{"compound": "Zr2PbBaO6", "space_group": "Amm2", "system": "ε_biax = -2% in the (100) plane", "method": "DFT-PBEsol", "strain energy [meV atom⁻¹]": 12.72, "half-trace of the in-plane stress tensor (compression negative) [GPa]": -7.061}
{"compound": "Nb3Zr", "space_group": "Cmmm", "system": "ε_biax = -2.4% in the (001) plane", "method": "ADP (force field)", "remark": "doubtful: it relaxed to a cell whose proportions differ from the given one's by over 8%", "strain energy [meV atom⁻¹]": 14.11, "half-trace of the in-plane stress tensor (compression negative) [GPa]": -4.849}
{"compound": "galena (PbS)", "space_group": "Fm-3m", "system": "ε_biax = -1% in the (001) plane", "method": "DFT (LDA)", "strain energy [meV atom⁻¹]": 2.752, "half-trace of the in-plane stress tensor (compression negative) [GPa]": -1.863}
{"compound": "NbTaNa2O6", "space_group": "R3", "system": "uniaxially strained by +1.5% along [0001]", "method": "SevenNet-l3i5 (machine-learned potential)", "strain energy [meV atom⁻¹]": 1.261, "uniaxial stress σ (positive in tension) [GPa]": 2.173}